{"compound": "C5H6NO3P", "space_group": "Pna2_1, orthorhombic", "method": "r²SCAN+rVV10", "hole eff. mass (a direction) [m0]": 2.9, "effective mass of holes in the b direction [m0]": 19}
{"compound": "Rb2CoAuO4 (rubidium cobalt gold oxide)", "space_group": "Amm2, orthorhombic", "method": "r²SCAN+U", "hole eff. mass (a direction) [m0]": 8.4, "effective mass of holes in the b direction [m0]": 44}
{"compound": "geminite (CuHAsO4·H2O)", "method": "r²SCAN+rVV10", "mh* at 10° from [110] [m0]": 37}
{"compound": "C30H20Cd3N14S12", "space_group": "P-1, triclinic", "method": "r²SCAN+rVV10", "hole eff. mass (a direction) [m0]": 3.6}
{"compound": "intermetallic SrMnSn", "space_group": "P4/nmm, tetragonal", "method": "r²SCAN", "effective hole mass parallel to the ab plane [m0]": 0.23, "hole effective mass along the c axis [m0]": 10}
{"compound": "BaTi4N6", "space_group": "Cmcm", "method": "r²SCAN", "hole eff. mass (a direction) [m0]": 0.68, "effective mass of holes in the b direction [m0]": 1.6, "hole effective mass along the c axis [m0]": 2.7}
{"compound": "Tl4Ba3O9", "space_group": "R3", "method": "r²SCAN", "effective hole mass parallel to the ab plane [m0]": 1.6, "hole effective mass along the c axis [m0]": 3.0}
{"compound": "GdPoCl", "space_group": "P4/nmm", "method": "r²SCAN+rVV10", "effective hole mass parallel to the ab plane [m0]": 0.32, "hole effective mass along the c axis [m0]": 2.2}
{"compound": "AcMnGeO5", "space_group": "C2/c, monoclinic", "method": "r²SCAN+U", "mh* at 16° from [10−1] [m0]": 2.5, "effective mass of holes in the b direction [m0]": 6.1, "mh* at 16° from [101] [m0]": 6.5}
{"compound": "YSc2AlS6 (yttrium scandium aluminum sulfide)", "space_group": "R3, rhombohedral", "method": "r²SCAN", "effective hole mass parallel to the ab plane [m0]": 1.4, "hole effective mass along the c axis [m0]": 0.53}
{"compound": "GaTiTaO6 (gallium titanium tantalum oxide)", "space_group": "P4_2nm, tetragonal", "method": "r²SCAN", "effective hole mass parallel to the ab plane [m0]": 1.6, "hole effective mass along the c axis [m0]": 2.3}
{"compound": "KO2 (potassium superoxide)", "space_group": "C2/c, monoclinic", "method": "r²SCAN", "effective mass of holes in the b direction [m0]": 20, "effective mass of holes at 11° to the a-axis [m0]": 34}